[optB88-vdW] Na3Ca3AlSb4 in P63mc, neutral Na vacancy, 44-atom cell (remark: doubtful): net spin moment of the cell = 0.000 μB, largest spin moment on one atom = 0.000 μB
[LDA] ordered In₀.₆Al₀.₄As₀.₄Sb₀.₆ in R3m, no. 160, tin atom occupying an antimony lattice site (site 1 of 3), with 16.7% tin (remark: doubtful): net spin moment of the cell = 0.254 μB, largest spin moment on one atom = 0.131 μB
[LDA] Li₂B₂S₅ in Cmcm, no. 63, bismuth atom occupying a sulfur lattice site (site 1 of 3), 1 of 30 replaced: net spin moment of the cell = 0.998 μB, largest spin moment on one atom = 0.234 μB
[PBEsol] ordered Rb₀.₅Na₂.₅As in Immm, no. 71, neutral rubidium vacancy, 32-atom supercell (remark: doubtful: the moment doesn't fit the electron count, so bands are partly filled on this k-mesh): net spin moment of the cell = 0.507 μB, largest spin moment on one atom = 0.036 μB
[LDA] RbIrTe₂ (rubidium iridium telluride) in R3̄m, no. 166, ruthenium atom occupying an iridium lattice site, 1 of 7 replaced (remark: doubtful: the moment doesn't fit the electron count, so bands are partly filled on this k-mesh): net spin moment of the cell = 0.556 μB, largest spin moment on one atom = 0.285 μB
[PBEsol] K₄Na₂AsBi in P6̄m2, no. 187, selenium atom occupying an arsenic lattice site, 1 of 4 replaced (remark: doubtful): net spin moment of the cell = 0.246 μB, largest spin moment on one atom = 0.005 μB
[r2SCAN] Bi₂Se₃ (bismuth selenide) in R3̄c, no. 167, titanium atom occupying a bismuth lattice site, 1 of 12 replaced: net spin moment of the cell = 1 μB, largest spin moment on one atom = 0.888 μB
[DD-r2SCANH] BaSr₂AlO₄F in I4/mcm, no. 140, zinc atom occupying an aluminum lattice site, 1 of 4 replaced: net spin moment of the cell = 1 μB, largest spin moment on one atom = 0.221 μB
[HSE06] Ti₂SnPtS₈ (titanium tin platinum sulfide) in P3m1, no. 156, neutral tin-on-sulfur antisite (site 5 of 8), 36-atom supercell (remark: doubtful): net spin moment of the cell = 0.500 μB, largest spin moment on one atom = 0.152 μB
[LDA] CsCdVCl₆ (cesium cadmium vanadium chloride) in P312, no. 149, neutral xenon interstitial defect, 27-atom supercell: net spin moment of the cell = 6 μB, largest spin moment on one atom = 1.769 μB
[r2SCAN+D3(BJ)] Rb₂Pt₃S₄ (rubidium platinum sulfide) in Fmmm, no. 69, neutral hydrogen interstitial defect, 36-atom supercell: net spin moment of the cell = 1 μB, largest spin moment on one atom = 0.278 μB
[LDA] ordered MoS₀.₅Te₁.₅ in P6̄m2, no. 187, neutral native sulfur interstitial, 48-atom supercell: net spin moment of the cell = 0.000 μB, largest spin moment on one atom = 0.000 μB
[HSE06] Cs₂KIrO₆ (cesium potassium iridium oxide) in Fm3̄m, no. 225, chlorine atom occupying an oxygen lattice site, 1 of 24 replaced: net spin moment of the cell = 1 μB, largest spin moment on one atom = 0.515 μB
[r2SCAN] BaCuCrTe₃ (barium copper chromium telluride) in P2₁/m, no. 11, neutral tellurium vacancy (next to 1 Cr and 3 Cu), 24-atom supercell: net spin moment of the cell = 12 μB, largest spin moment on one atom = 3.460 μB
[r2SCAN+rVV10] RbScS2O8 in P-3, neutral H interstitial, 36-atom cell: net spin moment of the cell = 1 μB, largest spin moment on one atom = 0.818 μB
[SCAN] tetragonal WO3 in P4/ncc, Rh substituting for W, 25% Rh: net spin moment of the cell = 2.92 μB, largest spin moment on one atom = 1.081 μB
[PBEsol+SOC] Ba₄P₂S in I4₁/amd, no. 141, neutral barium vacancy, 28-atom supercell: net spin moment of the cell = 1.985 μB, largest orbital moment on one atom, in size = 0.005 μB
[PBEsol] RbLiCrO₄ (rubidium lithium chromium oxide) in P31c, no. 159, fluorine atom occupying an oxygen lattice site (5-fold site), with 4.17% fluorine: net spin moment of the cell = 1 μB, largest spin moment on one atom = 0.711 μB
[r2SCAN] ZrAuIn intermetallic in F4̄3m, no. 216, cadmium atom occupying an indium lattice site, 1 of 8 replaced (remark: doubtful: the moment doesn't fit the electron count, so bands are partly filled on this k-mesh): net spin moment of the cell = 0.637 μB, largest spin moment on one atom = 0.084 μB
[LDA] AgSe2O5 in P-1, Cu substituting for Ag, 1 in 4: net spin moment of the cell = 0.012 μB, largest spin moment on one atom = 0.007 μB
[r2SCAN] foordite tin niobate, zirconium atom occupying a niobium lattice site, with 25% zirconium: net spin moment of the cell = 1 μB, largest spin moment on one atom = 0.155 μB
[rVV10] ordered W₀.₅Mo₀.₅S₂ in P6̄m2, no. 187, bismuth atom occupying a sulfur lattice site (next to 3 Mo), 1 of 16 replaced: net spin moment of the cell = 0.938 μB, largest spin moment on one atom = 0.160 μB
[DD-PBE0] BaSr8As6 in R-3, neutral As interstitial, 30-atom cell (remark: doubtful): net spin moment of the cell = 0.500 μB, largest spin moment on one atom = 0.102 μB
[r2SCAN+rVV10] wurtz-stannite Ag₂CdGeS₄, iron atom occupying a silver lattice site, 1 of 8 replaced: net spin moment of the cell = 3.074 μB, largest spin moment on one atom = 2.908 μB